| formula | case | functional | remark | Hf 4f7/2 BE (vs. E_vac of the adsorbate-free surface, one-point calibration to experiment) [eV] |
|---|---|---|---|---|
| bare monoclinic HfO2(-111) | surface Hf atom (bonded to 6 O, and to F of the adsorbate; 1.3 Å below the adsorbate-free surface's top heavy atom) beside reacted CF2 (split into CF (on Hf and O) and F (on Hf)), coverage 0.76 per nm² | HSE06 ΔSCF on r2SCAN+rVV10 geometries | its lab check passed, but had no case like this; its calibration, in a metal, may not carry over; other products may be lower; less sure for a transition metal in a compound | 21.42 |